{"formula": "HfMnB4", "sg": "Cmmm", "case": "(010) face", "xc": "r²SCAN", "WF [eV]": 4.52}
{"formula": "Y6Al2CH", "sg": "Fm-3m", "case": "(110) face", "xc": "r²SCAN", "WF [eV]": 3.19}
{"formula": "HfZn2Al", "sg": "P4/mmm", "case": "(113) face", "xc": "GGA-PBEsol", "WF [eV]": 4.04}
{"formula": "Mg3Ti3O2N4", "sg": "P-3m1", "case": "(01-14) surface", "xc": "r²SCAN", "WF [eV]": 2.64}
{"formula": "NbNiOs", "sg": "Pnma", "case": "(012) face, NSP calculation", "xc": "r²SCAN", "WF [eV]": 4.39}
{"formula": "FeCoSi2", "sg": "P21/m", "case": "(101) face", "xc": "r²SCAN", "WF [eV]": 5.01}
{"formula": "Ta2IrAl3", "sg": "P63/mmc", "case": "(21-30) surface", "xc": "r²SCAN", "WF [eV]": 4.08}
{"formula": "TaNbFeOsSb2", "sg": "Pmm2", "case": "(100) surface, no spin", "xc": "r²SCAN", "WF [eV]": 4.05}
{"formula": "NiCu4Al5", "sg": "C2/m", "case": "(010) face, NSP calculation", "xc": "r²SCAN", "WF [eV]": 4.77}
{"formula": "ScMg8N2", "sg": "P-3m1", "case": "(01-15) face", "xc": "r²SCAN", "WF [eV]": 3.66}
{"formula": "La2SbTe3", "sg": "P-4m2", "case": "(001) surface", "xc": "r2SCAN+rVV10", "WF [eV]": 5.00}
{"formula": "CaPd5", "sg": "P6/mmm", "case": "(11-21) face", "xc": "r²SCAN", "WF [eV]": 4.47}
{"formula": "Zr2CoGa8", "sg": "P4/mmm", "case": "(101) face, NSP calculation", "xc": "r²SCAN", "WF [eV]": 4.15}
{"formula": "Bi3O3S", "sg": "R-3", "case": "(11-26) face", "xc": "r²SCAN", "WF [eV]": 3.27}
{"formula": "Ba4InO", "sg": "Cmcm", "case": "(010) surface", "xc": "r2SCAN+rVV10", "WF [eV]": 2.30}
{"formula": "Mg2Ga4Sn", "sg": "I4/mmm", "case": "(111) surface", "xc": "r²SCAN", "WF [eV]": 4.13}